DFT results

a free-standing (101) film of 6 cation layers cut from tetragonal (P42/nmc) Hf0.5Zr0.5O2 (indexed on a 3.6 × 3.6 × 5.2 Å cell, Hf and Zr in alternate planes, 1×2 cell, bare, doped with 1 Si for Hf per 90 Å² cell, dopants in the second cation layer at the face with the lower vacuum level before doping) was studied in one-shot HSE06 on r²SCAN+rVV10 orbitals and geometries (remark: not checked against measurements; the k-mesh can miss a band edge), where its vacuum level minus VBM at the face whose vacuum level was higher before doping equals 7.92 eV, its IE on the side of the slab with the lower vacuum level before doping equals 7.69 eV, its EA at the face with the higher vacuum level prior to doping equals 2.22 eV, its electron affinity on the side that had the lower vacuum level in the undoped film equals 1.99 eV and its computed E_gap (counting any surface states) equals 5.70 eV.

Within one-shot HSE06 on r²SCAN+rVV10 orbitals and geometries, a Pbcn GeO2 (100) slab model (α-PbO2 prototype, 6 cation layers, no substrate) (indexed on a 4.3 × 5.3 × 4.8 Å cell, with 1 HF taken up on each face per 25 Å² cell) (remark: not checked against measurements; sensitive to the arrangement of H; the k-mesh can miss a band edge) is found to have an ionisation energy I (mean of top and bottom faces) of 9.77 eV, an electron affinity E_vac − EC (avg. of both sides) of 5.63 eV and a computed E_gap (counting any surface states) of 4.14 eV.